compound & case & theory & remark & E$_a$ from an intermediate [eV] & transition-state energy relative to the separated reactants [eV] & reverse barrier height with respect to the products in their adsorbed state [eV] & energetic span of the reaction path, desorption included (largest rise from any state to a later one) [eV] \\
\hline
Ge(100) (2×1) dimer surface, one SH and one H per dimer, SH on the same-side atom of successive dimers & reaction S-H* + SiMe3(NMe2) → S-SiMe3* + HNMe2 (first ligand exchange), lateral cell area of 1.28 nm² & rev-vdW-DF2//r2SCAN+rVV10 & r2SCAN+rVV10 missed its lab check on barriers; a barrierless path may exist; a lower path may exist; the saddle covers only part of the step & 0.72 & 0.05 & 0.83 & 0.72 \\